{"compound": "tetragonal Sc5P4O", "space_group": "I4", "system": "lanthanum at the scandium position (13-fold site), 1 in 15", "method": "r²SCAN", "energy of substitution [eV]": 0.61}
{"compound": "rhombohedral Au3In3Sb", "space_group": "R-3", "system": "lead at the indium position, 1 in 12", "method": "HSE12s", "mean density of states in a window of roughly ±0.4 eV centred on E_F [states/eV per atom]": 0.322}
{"compound": "orthorhombic Cd8S5SeTe2", "space_group": "Pmm2", "system": "mercury at the cadmium position (site 1 of 6), 1 in 16", "method": "vdW-DF2", "remark": "doubtful: it includes the strain energy of another functional's geometry", "energy of substitution [eV]": 1.27}
{"compound": "orthorhombic HfZrO2Se2", "space_group": "Pmm2", "method": "HSE06@PBE", "calculated largest E_g near the Fermi energy [eV]": 1.806, "calculated E_LUMO − E_HOMO [eV]": 1.806}
{"compound": "monoclinic Ti2MnTe6", "space_group": "C2/m", "method": "HSE06", "mean density of states in a window of roughly ±0.2 eV centred on E_F [states/eV per atom]": 0.275, "spin polarisation in the vicinity of the Fermi level [%]": 48.97, "maximum site-projected spin moment [μ_B]": 4.050}
{"compound": "monoclinic SrCa5S6", "space_group": "C2/m", "system": "(0 1 0) surface, 12.1 Å film", "method": "r2SCAN+D3(BJ)-ATM", "ionization potential (IP) [eV]": 4.65}
{"compound": "tetragonal BaYIn2", "space_group": "P4/mmm", "system": "strontium at the barium position, 1 in 8", "method": "GGA-PBEsol", "mean density of states in a window of roughly ±0.4 eV centred on E_F [states/eV per atom]": 0.662}
{"compound": "tetragonal Zr12In3Ga", "space_group": "P4/mmm", "system": "neutral zirconium on the indium site (site 1 of 2), 32-atom cell", "method": "SOGGA11", "mean density of states in a window of roughly ±0.4 eV centred on E_F [states/eV per atom]": 1.044}
{"compound": "tetragonal Ti4Pd5Zn", "space_group": "P4/mmm", "system": "neutral zinc on the titanium site (site 1 of 2), 40-atom cell", "method": "GGA-PBEsol", "mean density of states in a window of roughly ±0.4 eV centred on E_F [states/eV per atom]": 0.940}
{"compound": "monoclinic AuCu2In4", "space_group": "C2/m", "system": "(1 0 0) surface, 10.7 Å film", "method": "r2SCAN+SOC", "surface formation energy [J/m²]": 0.96}
{"compound": "monoclinic Ru4NiAl4Ge", "space_group": "Cm", "method": "r²SCAN", "formation energy from the elements [eV atom⁻¹]": -0.69}
{"compound": "cubic MgScAu2", "space_group": "Fm-3m", "method": "r²SCAN", "a [angstrom]": 6.648, "mass density [g/cm³]": 10.47, "average nearest-neighbor distance ⟨d_NN⟩ [angstrom]": 2.878, "shortest interatomic distance [angstrom]": 2.878}
{"compound": "orthorhombic Ra2CdBi2", "space_group": "Ibam", "system": "neutral cadmium self-interstitial, 30-atom cell, from the pure elements", "method": "HSE06", "remark": "doubtful: it includes the strain energy of another functional's geometry", "defect formation energy [eV]": 0.98}
{"compound": "trigonal PdNi2InSb", "space_group": "P3m1", "method": "optPBE-vdW", "mean density of states in a window of roughly ±0.4 eV centred on E_F [states/eV per atom]": 0.532}
{"compound": "hexagonal Mn5Ir", "space_group": "P-62m", "method": "r²SCAN", "mean density of states in a window of roughly ±0.4 eV centred on E_F [states/eV per atom]": 1.170}
{"compound": "trigonal NiCu2", "space_group": "P-3m1", "system": "(10-11) surface, 10.2 Å film", "method": "r²SCAN", "average nearest-neighbor distance ⟨d_NN⟩ [angstrom]": 2.459, "slab thickness between the outermost nuclei [angstrom]": 8.211, "shortest interatomic distance [angstrom]": 2.421}
{"compound": "rhombohedral Cs4AsI", "space_group": "R-3m", "system": "neutral arsenic vacancy, 24-atom cell, from the pure elements", "method": "SOGGA", "defect formation energy [eV]": 1.60}
{"compound": "rhombohedral Y2Pd4Sn", "space_group": "R-3m", "system": "(10-11) surface, 3.9 Å film", "method": "r²SCAN", "surface formation energy [J/m²]": 1.42}
{"compound": "orthorhombic Rb2AgVSe4", "space_group": "Fddd", "method": "HSEsol", "calculated largest E_g near the Fermi energy [eV]": 1.977, "calculated E_LUMO − E_HOMO [eV]": 1.977}
{"compound": "tetragonal Ba2Au3InGa4", "space_group": "P-4m2", "system": "neutral gallium on the gold site (5-fold site), 30-atom cell", "method": "r²SCAN", "mean density of states in a window of roughly ±0.4 eV centred on E_F [states/eV per atom]": 0.445}
{"compound": "cubic ScZrRuFe", "space_group": "F-43m", "system": "(1 1 0) surface, 4.5 Å film", "method": "GGA-PBEsol", "average nearest-neighbor distance ⟨d_NN⟩ [angstrom]": 2.554, "slab thickness between the outermost nuclei [angstrom]": 2.692, "shortest interatomic distance [angstrom]": 2.528}
{"compound": "monoclinic TaOCl2Br", "space_group": "C2/m", "system": "tellurium at the chlorine position (2-fold site), 1 in 12", "method": "r2SCAN+D3(BJ)", "a [angstrom]": 13.32, "lattice parameter b [angstrom]": 3.798, "unit cell dimension c [angstrom]": 11.60, "mean dopant–neighbour distance over the 2 closest atoms [angstrom]": 2.883, "lattice volume change on a per-atom basis [%]": 2.761}
{"compound": "tetragonal MnRh2Ga4", "space_group": "P4/mmm", "system": "neutral gallium vacancy, 28-atom cell", "method": "r²SCAN", "avg. 1NN radial relaxation around the defect (+ outward, − inward) [angstrom]": -0.028, "largest atomic shift in the host crystal [angstrom]": 0.156}
{"compound": "cubic SrMoF6", "space_group": "Fm-3m", "system": "neutral strontium vacancy, 32-atom cell", "method": "r2SCAN+rVV10", "spin polarisation in the vicinity of the Fermi level [%]": 99.76, "total spin magnetic moment of the cell [μ_B]": 6, "maximum site-projected spin moment [μ_B]": 1.381}